Simulation summary

α-cristobalite SiO2(101) with 4.9 single silanols per nm², band of the C-H stretch of CH2 bonded to two C (mixed with the symmetric C-H stretch of CH2 bonded to two C; one mode per cell) at the reacting site after the step O-H* + Ir(MeCp)(chd) → O-Ir(chd)* + MeCpH (chd = 1,3-cyclohexadiene), 1.6 nm² cell | r2SCAN+rVV10 (remark: the product may have lower forms) | mean length of the stretching bonds 1.097 Å | Cartesian force constant between the bond's two atoms (along the bond) 28.7 eV/Å² | share of the named motion in the band 63 %